Calculated properties

Formula & Space group & Functional & Result \\
\hline
PdSnU & P6$_3$/mmc & DFT (r2SCAN) & EFG tensor eigenvalue V$_{zz}$ for Pd -2.91 ×10²¹ V/m²; η$_Q$(Pd) 0.08; magnitude of the Pd quadrupole coupling constant 46.4 MHz; maximum palladium nuclear quadrupole resonance (NQR) frequency 13.9 MHz; EFG tensor eigenvalue V$_{zz}$ for Sn 4.79 ×10²¹ V/m²; η$_Q$(Sn) 0.15 \\
Ga$_2$Nb$_3$Ti & Cmmm & DFT (r2SCAN) & EFG tensor eigenvalue V$_{zz}$ for Ti 2.73 ×10²¹ V/m²; η$_Q$(Ti) 0.17; magnitude of the Ti quadrupole coupling constant 16.3 MHz; maximum titanium nuclear quadrupole resonance (NQR) frequency 3.48 MHz; EFG tensor eigenvalue V$_{zz}$ for Ga -4.42 ×10²¹ V/m²; η$_Q$(Ga) 0.73 \\
Cr$_5$GeV$_6$ & Immm & DFT (r2SCAN) & EFG tensor eigenvalue V$_{zz}$ for Ge 1.63 ×10²¹ V/m²; η$_Q$(Ge) 0.52; magnitude of the Ge quadrupole coupling constant 7.74 MHz; maximum germanium nuclear quadrupole resonance (NQR) frequency 1.26 MHz \\
ZnMnN & R3m & DFT (r2SCAN) & EFG tensor eigenvalue V$_{zz}$ for Zn -10.1 ×10²¹ V/m²; η$_Q$(Zn) 0.08; magnitude of the Zn quadrupole coupling constant 29.9 MHz; maximum zinc nuclear quadrupole resonance (NQR) frequency 8.97 MHz; EFG tensor eigenvalue V$_{zz}$ for Mn -3.10 ×10²¹ V/m²; η$_Q$(Mn) 0.35 \\
CeCuSSe$_2$Sr & Cmcm & r2SCAN+rVV10 & EFG tensor eigenvalue V$_{zz}$ for Sr -2.63 ×10²¹ V/m²; η$_Q$(Sr) 0.82; magnitude of the Sr quadrupole coupling constant 19.4 MHz; maximum strontium nuclear quadrupole resonance (NQR) frequency 3.06 MHz; EFG tensor eigenvalue V$_{zz}$ for Cu -0.85 ×10²¹ V/m²; η$_Q$(Cu) 0.21 \\
Li3PrSe3 & R-3 & DFT (r2SCAN) & EFG tensor eigenvalue V$_{zz}$ for Li -0.028 ×10²¹ V/m²; η$_Q$(Li) 0.35; magnitude of the Li quadrupole coupling constant 0.027 MHz; maximum lithium nuclear quadrupole resonance (NQR) frequency 0.014 MHz; EFG tensor eigenvalue V$_{zz}$ for Se 3.34 ×10²¹ V/m²; η$_Q$(Se) 0.29 \\
Al$_3$GaPd$_2$Sc$_2$ & Cm & DFT (r2SCAN) & EFG tensor eigenvalue V$_{zz}$ for Ga 3.58 ×10²¹ V/m²; η$_Q$(Ga) 0.04; magnitude of the Ga quadrupole coupling constant 14.8 MHz; maximum gallium nuclear quadrupole resonance (NQR) frequency 7.40 MHz \\
Ge$_3$La$_2$Pd & Pmm2 & DFT (r2SCAN) & EFG tensor eigenvalue V$_{zz}$ for Pd 15.5 ×10²¹ V/m²; η$_Q$(Pd) 0.33; magnitude of the Pd quadrupole coupling constant 248 MHz; maximum palladium nuclear quadrupole resonance (NQR) frequency 72.8 MHz \\
Nb$_4$Rh$_2$Ta$_5$ & C2/m & DFT (r2SCAN) & EFG tensor eigenvalue V$_{zz}$ for Rh -7.13 ×10²¹ V/m²; η$_Q$(Rh) 0.54 \\
Ca$_4$LaPd$_2$ & P2$_1$/m & DFT (r2SCAN) & EFG tensor eigenvalue V$_{zz}$ for La -4.24 ×10²¹ V/m²; η$_Q$(La) 0.23; magnitude of the La quadrupole coupling constant 21.1 MHz; maximum lanthanum nuclear quadrupole resonance (NQR) frequency 4.50 MHz \\
Ba4Se2IBr & P2/m & r2SCAN+rVV10 & EFG tensor eigenvalue V$_{zz}$ for I 1.45 ×10²¹ V/m²; η$_Q$(I) 0.62; magnitude of the I quadrupole coupling constant 24.1 MHz; maximum iodine nuclear quadrupole resonance (NQR) frequency 6.79 MHz; EFG tensor eigenvalue V$_{zz}$ for Br -0.65 ×10²¹ V/m²; η$_Q$(Br) 0.32 \\
AtNiO$_6$Tl & P312 & r2SCAN+U & EFG tensor eigenvalue V$_{zz}$ for Tl -2.68 ×10²¹ V/m²; η$_Q$(Tl) 0.00; EFG tensor eigenvalue V$_{zz}$ for Ni 0.28 ×10²¹ V/m²; η$_Q$(Ni) 0.00; magnitude of the Ni quadrupole coupling constant 1.08 MHz; maximum nickel nuclear quadrupole resonance (NQR) frequency 0.542 MHz \\